First-principles data

Compound	Space group	Method	Result
orthorhombic Pd2SnSb	Pmma	r2SCAN	Sn-site V_zz 4.73 ×10²¹ V/m²; η_Q(Sn) 0.06; Sb-site V_zz -2.48 ×10²¹ V/m²; η_Q(Sb) 0.86; Sb quadrupolar coupling constant C_Q (absolute value) 32.5 MHz; highest zero-field quadrupole resonance frequency of the Sb nuclei 8.80 MHz
tetragonal CaW2Si2C	P4/mmm	r2SCAN	Si-site V_zz 0.10 ×10²¹ V/m²; η_Q(Si) 0.00; C-site V_zz 2.95 ×10²¹ V/m²; η_Q(C) 0.00
filled skutterudite NdFe4Sb12	-	r2SCAN	Nd-site V_zz 0.00 ×10²¹ V/m²; Fe-site V_zz 4.81 ×10²¹ V/m²; η_Q(Fe) 0.00; Sb-site V_zz -17.6 ×10²¹ V/m²; η_Q(Sb) 0.45; Sb quadrupolar coupling constant C_Q (absolute value) 231 MHz
tetragonal Y2Rh5GeB2	P4/mbm	r2SCAN	Y-site V_zz -7.29 ×10²¹ V/m²; η_Q(Y) 0.88; Ge-site V_zz 7.02 ×10²¹ V/m²; η_Q(Ge) 0.00; Ge quadrupolar coupling constant C_Q (absolute value) 33.3 MHz; highest zero-field quadrupole resonance frequency of the Ge nuclei 5.54 MHz
Y2Ti4Ga3C3	C2/c	r2SCAN	Y-site V_zz 4.86 ×10²¹ V/m²; η_Q(Y) 0.24
NiCu6Ga	I4/mmm	r2SCAN	Ni-site V_zz -4.75 ×10²¹ V/m²; η_Q(Ni) 0.00; Ni quadrupolar coupling constant C_Q (absolute value) 18.6 MHz; highest zero-field quadrupole resonance frequency of the Ni nuclei 9.31 MHz; Ga-site V_zz 2.18 ×10²¹ V/m²; η_Q(Ga) 0.00
Fe2TiSn	P4/mmm	r2SCAN	Sn-site V_zz 9.80 ×10²¹ V/m²; η_Q(Sn) 0.00
orthorhombic FrGaP	Immm	r²SCAN+rVV10	P-site V_zz -3.20 ×10²¹ V/m²; η_Q(P) 0.54
tetragonal TiFe4Ni15	P4/mmm	r2SCAN	Ti-site V_zz -0.01 ×10²¹ V/m²
orthorhombic NaGe2N3	Cmc21	r2SCAN	Na-site V_zz -0.68 ×10²¹ V/m²; η_Q(Na) 0.95; Na quadrupolar coupling constant C_Q (absolute value) 1.72 MHz; highest zero-field quadrupole resonance frequency of the Na nuclei 0.982 MHz; Ge-site V_zz -7.58 ×10²¹ V/m²; η_Q(Ge) 0.16
orthorhombic Y2BeO4	Pnma	r2SCAN	Be-site V_zz 1.24 ×10²¹ V/m²; η_Q(Be) 0.08; Be quadrupolar coupling constant C_Q (absolute value) 1.59 MHz; highest zero-field quadrupole resonance frequency of the Be nuclei 0.795 MHz
MnNi6Zn5	Cmmm	r2SCAN	Mn-site V_zz -1.14 ×10²¹ V/m²; η_Q(Mn) 0.03; Mn quadrupolar coupling constant C_Q (absolute value) 9.09 MHz; highest zero-field quadrupole resonance frequency of the Mn nuclei 2.73 MHz
orthorhombic LiBa3Ru2O9	Cmcm	r2SCAN	Li-site V_zz 0.049 ×10²¹ V/m²; η_Q(Li) 0.85; Li quadrupolar coupling constant C_Q (absolute value) 0.048 MHz; highest zero-field quadrupole resonance frequency of the Li nuclei 0.026 MHz; Ru-site V_zz -6.33 ×10²¹ V/m²; η_Q(Ru) 0.33
AlSnIrO6	P-31c	r2SCAN	Al-site V_zz 0.32 ×10²¹ V/m²; η_Q(Al) 0.00; Al quadrupolar coupling constant C_Q (absolute value) 1.13 MHz; highest zero-field quadrupole resonance frequency of the Al nuclei 0.339 MHz; Sn-site V_zz -2.52 ×10²¹ V/m²; η_Q(Sn) 0.00
tetragonal TaFeRh2	P4/mmm	r2SCAN	Ta-site V_zz -0.19 ×10²¹ V/m²; η_Q(Ta) 0.00; Ta quadrupolar coupling constant C_Q (absolute value) 14.9 MHz; highest zero-field quadrupole resonance frequency of the Ta nuclei 3.18 MHz; Fe-site V_zz 6.54 ×10²¹ V/m²; η_Q(Fe) 0.00
hexagonal Sc3Ru3Ge2Si	P-62m	r2SCAN	Sc-site V_zz -1.24 ×10²¹ V/m²; η_Q(Sc) 0.51; Sc quadrupolar coupling constant C_Q (absolute value) 6.61 MHz; highest zero-field quadrupole resonance frequency of the Sc nuclei 1.38 MHz; Ru-site V_zz 6.85 ×10²¹ V/m²; η_Q(Ru) 0.28